Computed values

| compound | space group | system | method | remark | result |
|---|---|---|---|---|---|
| Bi2Ir | No. 12 | (001) surface plane, 5.8 Å film | DFT-PBEsol | doubtful: the cells may differ in a second way, such as a distortion that only some of them made, so their differences needn't come from the stated change | average nearest-neighbour interatomic distance 2.694 angstrom; slab thickness d between the centres of the outermost atoms 3.710 angstrom; shortest interatomic contact 2.691 angstrom |
| ScSb5Se6Te3 | No. 8 | atomically thin sheet, 2 layers | HSE06+D3 | - | average nearest-neighbour interatomic distance 2.807 angstrom; thickness excluding van der Waals radii 16.97 angstrom; average interlayer spacing 9.996 angstrom |
| Y3AlSe2 | Immm | (001) surface, 19.0 Å film | DFT-r2SCAN | - | average nearest-neighbour interatomic distance 2.887 angstrom; slab thickness d between the centres of the outermost atoms 17.25 angstrom; shortest interatomic contact 2.845 angstrom |
| CoIr2Sc3 | No. 164 | (10-10) surface plane, 11.6 Å film | DFT-PBEsol | - | average nearest-neighbour interatomic distance 2.622 angstrom; slab thickness d between the centres of the outermost atoms 10.31 angstrom; shortest interatomic contact 2.352 angstrom |
| PtPdAs4 | No. 14 | (001) surface plane, 12.0 Å film | DFT-r2SCAN | - | average nearest-neighbour interatomic distance 2.436 angstrom; slab thickness d between the centres of the outermost atoms 10.31 angstrom; shortest interatomic contact 2.413 angstrom |
| AlCa2Sr | No. 99 | (110) surface plane, 10.9 Å film | DFT-r2SCAN | - | average nearest-neighbour interatomic distance 3.349 angstrom; slab thickness d between the centres of the outermost atoms 8.623 angstrom; shortest interatomic contact 3.106 angstrom |
| CuGaGe | F-43m | (110) surface, 4.1 Å film | DFT-r2SCAN | - | average nearest-neighbour interatomic distance 2.466 angstrom; slab thickness d between the centres of the outermost atoms 2.073 angstrom; shortest interatomic contact 2.451 angstrom |
| cadmium diiodide | No. 166 | atomically thin sheet, 1 layer | HSE06+D3 | - | average nearest-neighbour interatomic distance 3.005 angstrom; thickness excluding van der Waals radii 3.430 angstrom; unit cell dimension a 4.273 angstrom |